First-principles data

1. TiMo5 [P4/mmm]: DFT-PBE E_form -0.09 eV per atom